According to PBEsol, neutral C at an interstitial site in Mg4SnSb [P4/mmm, no. 123] (simulation box of 48 atoms) has a near-Fermi-level density of states (DOS, window half-width ≈ 0.4 eV) of 0.347 states/eV per atom.

At the r2SCAN level, a neutral As-on-Ga antisite (next to 2 As and 2 P) in Ga4NPAs2 [Amm2] (32-atom cell) shows a mean outward relaxation of the nearest neighbours around the defect of 0.044 Å and a maximum host-atom displacement of 0.371 Å.